Simulation summary

We ran LC-ωPBE-D3(BJ)/SMD//B3LYP-D4 with no outer waters on the aqueous conversion of [VO(OH)2(H2O)2] (trigonal bipyramidal, doublet) to [V(OH)4] (tetrahedral, doublet) (balanced by liquid water) (remark: not checked against measurements) and found that its standard Gibbs energy change at 25 °C is 18.0 kJ/mol.
We ran GGA-PBEsol on interstitial B at the coincidence interface of Al3Sc(111) with Ta-terminated WC-type TaN(0001) (one solute atom per 0.87 nm², matched at 1:4 surface cells, rotated by 0°, TaN strained by -1.6% and -1.6%) (remark: not checked against measurements; an idealized interface, with no sites tried inside the TaN) and found that its segregation energy from an interstitial site in bulk Al3Sc (negative if bound) (most stable site) is -0.91 eV.
When the product complex of the gas-phase ligand exchange WF6 + AlCl3 → WClF5 + AlCl2F (singlet) is calculated with PBE0-D3(BJ)//ωB97X-D3(BJ) (remark: not checked against measurements), the enthalpy at 298 K relative to the separated reactants is -39.2 kJ/mol.
We ran HSE06-D3(BJ)//r²SCAN+rVV10 on trimethylgallium adsorbed on a full inhibitor layer of (dimethylamino)trimethylsilane (bound by SiMe3(NMe2) + H* → SiC3H9* + C2H7N; 2.7 per nm²) on non-crystalline Al2O3 with 7.2 surface OH groups per square nanometer (1.11 nm² of surface per supercell) (remark: not checked against measurements; one patch of a glass that a learned potential made; the slab has a lower form) and found that its molecular adsorption energy (negative if bound) is -0.67 eV.